DFT results

DFT-PBEsol run on Nb4Mo5 (I4/mmm) finished: volume = 16.2 Å3/atom
HISS+SOC run on InGa2P3 (C2), (100) surface, 17.7 Å film (remark: doubtful: it includes the strain energy of another functional's geometry) finished: E_surf = 0.86 J/m2
DFT (LDA) run on BaMnPF (100) (P4/nmm), 7.9 Å thick film finished: electronic DOS in a window of about ±0.2 eV centered on the Fermi energy = 0.779 states/eV per atom, spin polarization around the Fermi energy = -36.18 %, maximum atom-resolved spin moment = 2.991 μ_B
DFT-PBEsol run on PdSnS (P213) finished: Voigt–Reuss–Hill shear modulus = 48.73 GPa, E_VRH = 127.7 GPa, stiffness matrix element C11 = 190.8 GPa, stiffness matrix element C12 = 72.59 GPa, stiffness matrix element C44 = 42.80 GPa, polycrystalline Poisson's ratio ν (Hill average) = 0.310
DFT-r2SCAN run on Na₂LiRhH₆ (Fm-3m), point defect Mg_Li, 1 of 4 replaced (remark: doubtful) finished: ΔE_sub = 1.32 eV
DFT-PBEsol run on TiAl₃Cu (Cm) finished: density ρ = 4.281 g/cm³, mean nearest-neighbour distance = 2.689 Å, lattice parameter a = 8.540 Å, b-axis length = 3.854 Å, lattice parameter c = 6.173 Å, cell angle beta (conventional cell) = 132.7 deg
GAM run on Hf₃PtCu₂Zn₃ (10-10) (P-62m), 5.9 Å thick film (remark: doubtful: it includes the strain energy of another functional's geometry) finished: E_surf = 2.29 J/m2
AM05 run on Rb2PbO3 (Pnma), Sn substituting for Pb, 1 in 4 finished: calculated maximum bandgap in the neighbourhood of the Fermi energy = 1.518 eV, calculated highest occupied to lowest unoccupied eigenvalue gap = 1.518 eV
optB88-vdW run on ScPt₂Si₂ (P4/nmm) finished: electronic DOS in a window of about ±0.4 eV centered on the Fermi energy = 0.475 states/eV per atom
DFT-HSE06 run on SrMg₂O₃ (Immm) finished: calculated E_gap = 4.92 eV
SevenNet-l3i5 (machine-learned potential) run on Li2SrAsH (Cmcm), neutral Li interstitial, 40-atom cell, from the pure elements finished: E_form = 0.55 eV
DFT-PBEsol run on CaAg₂Zn₉ (C2/m), point defect V_Zn⁰ (site 2 of 3), 36-atom simulation cell, with respect to the elemental phases finished: E_form = 0.78 eV
DFT-r2SCAN run on Ag4Al (I4/m), (110) surface, 9.0 Å film finished: mean nearest-neighbour distance = 2.746 Å, film thickness measured between the outermost atomic centers = 7.809 Å, minimum interatomic distance = 2.699 Å
DFT-PBEsol run on ordered PbCd₃Se₂Te₀.₅S₁.₅ (Fmm2) (remark: doubtful: the cell and its end members may not have kept one structure) finished: energy of mixing ΔE_mix (reference states: PbCd₃Se₂Te₂ and PbCd₃Se₂S₂, both in space group Pmm2) = 0.768 meV per atom
DFT-HSE06 run on BaRh₆Si₄ (P-6m2), point defect Sn_Si (9-fold site), Sn doping level: 12.5% finished: electronic DOS in a window of about ±0.4 eV centered on the Fermi energy = 0.232 states/eV per atom
DFT-r2SCAN run on Ta₄CuTe₄Se₄ (I-4m2), point defect Nb_Ta, 1 of 8 replaced finished: electronic DOS in a window of about ±0.4 eV centered on the Fermi energy = 0.659 states/eV per atom
DFT-r2SCAN run on ordered Hf₀.₇₅Ti₀.₂₅P (11-20) (P3m1), 9.0 Å thick film finished: electronic DOS in a window of about ±0.2 eV centered on the Fermi energy = 0.498 states/eV per atom
DFT-PBEsol run on ordered Zr₀.₅Ti₀.₅Ta₆W (Fm-3) finished: electronic DOS in a window of about ±0.4 eV centered on the Fermi energy = 1.011 states/eV per atom, energy of mixing ΔE_mix (reference states: TiTa₆W and ZrTa₆W, both in space group Pm-3) = -9.247 meV per atom
DFT-HSE06 run on RhCu2 (P-3m1), Fe substituting for Rh, 1 in 9 (remark: doubtful) finished: spin polarization around the Fermi energy = -3.82 %, net μ_spin per cell = 3.259 μ_B
HSE12s run on Nb₃Al₂ (100) (P4/mbm), 7.0 Å thick film (remark: doubtful: it includes the strain energy of another functional's geometry) finished: E_surf = 2.78 J/m2
DFT-r2SCAN run on AlTiTaO₆ (100) (P4₂nm), 4.6 Å thick film finished: E_vac − E_VBM = 8.30 eV
MS1 run on Hf3Zr3GaBi2 (P-62m) finished: electronic DOS in a window of about ±0.4 eV centered on the Fermi energy = 0.412 states/eV per atom, energy of mixing ΔE_mix (reference states: Hf₆GaBi₂ and Zr₆GaBi₂, both in space group P-62m) = -47.39 meV per atom
MACE-MPA-0 (machine-learned potential) run on V2WGe6 (C222) finished: Debye characteristic temperature from elastic data = 470.7 K
BLYP run on RhNiCu₂ (010) (C2/m), 3.8 Å thick film finished: electron work function = 3.99 eV
LAK run on Zr8Ga2BC (P422) finished: calculated E_gap = 0.00 eV
DFT-PBEsol run on Fe₄Pt (110) (I4/m), 9.2 Å thick film finished: magnetization M = 2.30 μB per atom
PBEsol+SOC run on Ba₃Hf₂MnO₉ (P-3m1) finished: maximum atom-resolved spin moment = 2.666 μ_B, maximum absolute site-resolved orbital moment m_orb = 0.029 μ_B
r2SCAN+D3(BJ) run on Hf₂O (Pnnm), point defect Cl_O, 1 of 8 replaced finished: electronic DOS in a window of about ±0.4 eV centered on the Fermi energy = 0.319 states/eV per atom
DFT-PBEsol run on Be2Zn2TeS3 (Cm) finished: density ρ = 4.142 g/cm³, mean nearest-neighbour distance = 2.236 Å, lattice parameter a = 12.53 Å, b-axis length = 3.747 Å, lattice parameter c = 6.466 Å, cell angle beta (conventional cell) = 100.2 deg
DFT-r2SCAN run on SnSTe (R3m), point defect Pb_Sn (3-fold site), 1 of 8 replaced finished: lattice parameter a = 7.770 Å, lattice parameter c = 20.14 Å, average bond length at the dopant site (3 nearest neighbors) = 2.753 Å, ΔV/V (per-atom volumes) = 1.675 %
DFT (LDA) run on NaHF2 (Pnnm) finished: calculated maximum bandgap in the neighbourhood of the Fermi energy = 6.972 eV, calculated highest occupied to lowest unoccupied eigenvalue gap = 6.972 eV
r2SCAN-L run on Mo2VSnS8 (Imm2) finished: magnetization M = 0.10 μB per atom